Computed values

Within r²SCAN, Mn<sub>2</sub>SrAsP in I4mm (T = 300 K) is found to have a lattice contribution to the thermal conductivity along a within one grain of size 100 nm of 3.6 W/m·K, an intragrain lattice thermal conductivity along b for a grain size of 100 nm of 3.6 W/m·K and a κ<sub>L</sub> ∥ c (within one 100 nm grain) of 1.3 W/m·K. Within r²SCAN, Al<sub>2</sub>SrS<sub>4</sub> in Fddd (T = 300 K) is found to have a lattice contribution to the thermal conductivity along a within one grain of size 100 nm of 2.6 W/m·K, an intragrain lattice thermal conductivity along b for a grain size of 100 nm of 2.3 W/m·K and a κ<sub>L</sub> ∥ c (within one 100 nm grain) of 1.1 W/m·K.